First-principles data

formula	system	theory	remark	result
aqueous cleavage of the Si-Ge bond of SiH-Ge at a corner of a ten-atom cage cut from silicon and capped with H, as on a (111) face, with Si elsewhere (a cluster model of SiGe) by F⁻	microsolvated by 3 extra waters, 1 mol/L etchant, associative route	LC-ωPBE-D3(BJ)/SMD//B3LYP-D4	this method missed its lab check; no saddle was found, so a constrained structure stands in for it	Gibbs energy at 25 °C of the second transition state, where the silicon–germanium bond breaks, referenced to infinitely separated reactants 111.0 kJ/mol; free-energy change at 25 °C on going from the isolated reactants to the third transition state (formation of the Si-O bond) 114.2 kJ/mol
Si-Cl cleavage in SiH(SiH₃)₂-Cl by F⁻ (halogen-etched Si cluster model, aqueous)	microsolvated by 3 extra waters, 1 mol/L etchant, associative route	DLPNO-CCSD(T)/CBS//B3LYP-D4 plus ωB97M-V/SMD solvation	this method missed its lab check; no saddle was found, so a constrained structure stands in for it	Gibbs energy at 25 °C of the second transition state, where the silicon–chlorine bond breaks, referenced to infinitely separated reactants -25.6 kJ/mol